Compound & Space group & Case & Theory & Remark & Surface formation energy [J/m^2] \\
\hline
Ti₄N₃ & I4/mmm, No. 139 & (100) surface plane, d_slab = 8.4 Å & HISS & doubtful: it includes the strain energy of another functional's geometry & 1.71 \\